Simulation summary

DFT (r2SCAN) run on (10-11) CsSb(PO4)2 surface in P-3, No. 147, half a layer of Cs termination above O, from the bulk band edges finished: electron affinity = 3.61 eV
DFT (r2SCAN) run on Mn7Pd9 in I4/mmm, dilute Si solute (remark: it replaces Mn) finished: heat of solution at saturation = 0.13 eV, change of volume = -3.5 Å³ per solute atom
DFT (r2SCAN) run on calciborite (CaB2O4) in Pccn, No. 56, (100) surface plane, CaO (out of CaO3) termination above B, 2 O (out of CaO3), B2O2 and CaO3 (remark: The electron affinity lies outside the usual range, so it may be wrong) finished: surface energy = 1.03 J/m2
r2SCAN+rVV10 run on Tl2Se3 in C2/c, (11-1) surface, ending in Tl over Tl and Se, from the bulk band edges finished: ionization potential = 4.39 eV
hybrid DFT (HSE06) run on (100) Ba3Cu3Sc4O12 surface in I4/mcm, No. 140, 2 O termination above Ba, from the bulk band edges finished: ionization potential = 5.57 eV
hybrid DFT (HSE06) run on (110) gamma-MnP4 surface, half a layer of P termination above P and P, from the bulk band edges finished: ionization potential = 5.70 eV
r2SCAN with HSE06 band edges run on Lu3B5O12 in Pmna, No. 53, O vacancy, Wyckoff position 4h (0, 0.24, 0.07), at the chemical potential limit most favourable to the defect (remark: further charges may be stable) finished: formation energy with Fermi level at valence band top (charge +2) = -5.42 eV, formation energy with Fermi level at valence band top (charge +1) = -1.19 eV, formation energy with Fermi level at valence band top (charge 0) = 2.99 eV
r2SCAN with HSE06 band edges run on Ca3AlN3 in P21/c, No. 14, substitutional Fe impurity at the Al site finished: emission width at 300 K (electron capture at charge +1) = 0.57 eV
DFT (r2SCAN) run on (010) NbPtB surface in Cmcm, No. 63, Pt termination above Nb finished: outer atoms move out from slab middle (Pt) = 0.00 Å
DFT (r2SCAN) run on RuSbTe in P21, (010) surface, ending in Te over Ru, from the bulk band edges finished: electron affinity = 4.06 eV
DFT (r2SCAN) run on CaTa2O6 in Pnma finished: energy above hull = 0.0 meV/atom, cohesive energy = 7.18 eV/atom, density = 7.41 g/cm³, formation energy with spin-orbit coupling = -3.287 eV/atom
DFT (r2SCAN) run on Ca0.625Sr0.375SiO3 in P-1, No. 2, substitutionally disordered alloy finished: mean nearest neighbour distances (Ca–O) = 2.47 Å, mean nearest neighbour distances (Sr–O) = 2.57 Å